Computed values

compound; symmetry; system; functional; remark; principal ¹⁷⁷Hf hyperfine value (smallest in size) [MHz]; principal ¹⁷⁷Hf hyperfine value (middle in size) [MHz]; principal ¹⁷⁷Hf hyperfine value (largest in size) [MHz]
monoclinic HfO2; P21/c; Mo on Hf's site, charge -3, spin 1/2, about C1 symmetry, nucleus: Hf with 7 O at 1.99 to 2.29 Å, 3.89 Å from the atom with the most spin; HSE06; "hardly checked against measurements for such a metal; this charge is never the stable one; the isotropic part lacks core polarization"; 6.08; 6.11; 6.92